{"compound": "amorphous indium gallium zinc oxide with an atomic ratio of In:Ga:Zn = 1:2:1", "system": "O atom (bonded to 3 Ga; 2.72 Å from the defect) at an O vacancy (charge 0; the missing O was bonded to 3 Ga; nearest metals Ga at 1.6 Å, Ga at 1.8 Å, Ga at 2.4 Å, Zn at 2.7 Å and Ga at 3.5 Å)", "method": "r²SCAN", "remark": "such values missed their lab check; a learned potential made the glass", "¹⁷O quadrupolar coupling constant C_Q [MHz]": 5.45, "quadrupolar asymmetry": 0.06}
{"compound": "C40 molybdenum disilicide", "system": "interstitial P atom (P_i)", "method": "DD-RSH-CAM", "remark": "a lower state may be missing; a further charge may be stable; this method missed its lab check", "highest stable charge q [e]": 0.00, "lowest stable defect charge state [e]": -1}
{"compound": "amorphous GaZnO_x (Ga/Zn = 1/1)", "system": "O atom (neighbours Ga at 1.86 Å (which has 5 O), Zn at 1.93 Å (4 O), Zn at 1.95 Å (5 O); 3.22 Å from the defect) at an O vacancy (charge +2; the missing O was bonded to 1 Ga and 3 Zn; nearest metals Ga at 2.5 Å, Zn at 2.6 Å, Zn at 2.7 Å, Zn at 2.8 Å and Ga at 3.6 Å)", "method": "r²SCAN", "remark": "not checked against measurements; a learned potential made the glass; includes a lasting rearrangement of the glass; without the cell's charged background, about 0.2 eV higher per unit of positive charge; with the core hole its sign may differ", "initial-state oxygen 1s core-electron binding energy minus its mean value in the film without defects [eV]": -0.94, "defect-induced initial-state shift in the O 1s binding energy of the same atom [eV]": -1.28}
{"compound": "(2×1)-reconstructed Si(100) surface with each dimer atom capped by a single H", "system": "band of the rock of CH3 bonded to Al (the 2nd highest in wavenumber of 3 such; 2 modes per cell) at the reacting site after the step Si-H* + AlMe3 → Si-AlMe2* + CH4, 1.2 nm² cell", "method": "rev-vdW-DF2", "remark": "the product may have lower forms", "harmonic freq. (intensity-weighted avg.) [cm⁻¹]": 637}
{"compound": "amorphous indium gallium zinc oxide with an atomic ratio of In:Ga:Zn = 1:1:4", "system": "O atom (bonded to 1 In, 1 Ga and 2 Zn; 3.23 Å from the defect) at an O vacancy (charge +2; the missing O was bonded to 4 Zn; nearest metals Zn at 2.0 Å, Zn at 2.1 Å, Zn at 2.2 Å, Zn at 2.8 Å and Zn at 3.3 Å)", "method": "HSE06 on r²SCAN geometries", "remark": "such values missed their lab check; a learned potential made the glass; the sign means little, as η is near 1", "¹⁷O quadrupolar coupling constant C_Q [MHz]": 2.15}
{"compound": "the reaction Si3H8* → SiH3SiHSiH3* + H* on Si-terminated C54-TiSi2(111)", "method": "RPBE//rev-vdW-DF2", "remark": "it probably has a faster way to split; the top lies below the separated reactants or products", "TS energy vs. gas-phase reactant [eV]": 0.25}
{"compound": "gas-phase dissociation Rh(hfac)(C2H4)2 → Rh(C2H4)2 + hfac", "system": "hfac: hexafluoroacetylacetonato", "method": "r²SCAN-D4//ωB97X-D3(BJ)", "remark": "not checked against measurements", "bond dissociation energy at 0 K [eV]": 4.27}
{"compound": "gaseous SiF2(NEt2)", "system": "name: (diethylamido)difluorosilicon", "method": "PBE0-D3(BJ)//ωB97X-D3(BJ)", "remark": "not checked against measurements", "vertical IP [eV]": 8.02, "adiabatic ionization potential [eV]": 7.01, "EA_vert [eV]": 0.74, "EA_ad [eV]": 1.66, "vertical detachment energy of the anion [eV]": 2.54}